Calculated properties

formula  symmetry  case  theory  remark  result
borosilicate glass with 4 B per 15 Si and one extra Rh atom  -  lowest-energy site per supercell, averaged over supercells  HSE06 on r²SCAN geometries  not checked against measurements; the glass is a bond-switching model; inside a band  triple donor level (3+/2+) above Ev -0.79 eV
baddeleyite (ZrO2)  -  magnesium–carbon defect pair (Mg(Zr)–C(O)), charge-state-specific ground-state geometry  DD-r²SCAN  its two charges lie on unlike sites or axes; not checked against measurements  transition level (4+/2+) above Ev 2.90 eV; linear pressure coefficient of ε(+4/+2) − E_VBM -31 meV/GPa; pressure derivative of the (+4/+2) level depth below the conduction-band minimum 33 meV/GPa
Ge4SeS3  P-1  Al on Ge's site, an ordered alloy, on the 2i site with 3 S neighbours at a mean 2.44 Å  G₀W₀@r²SCAN + r²SCAN+rVV10 relaxation energies  a charge may not be stable; not converged with the cell's size; not checked against measurements  acceptor level (0/−) above Ev 0.91 eV
MgZnSe2  P-4m2  Bi on Se's site, an ordered alloy  DD-RSH-CAM  spin-orbit coupling matters here, and is left out; this method missed its lab check  transition level (3+/+) above Ev 0.83 eV; transition level (3+/+) below Ec 2.93 eV; donor level (+/0) above Ev 1.47 eV; donor level (+/0) below Ec 2.29 eV; acceptor level (0/−) above Ev 2.20 eV; acceptor level (0/−) below Ec 1.55 eV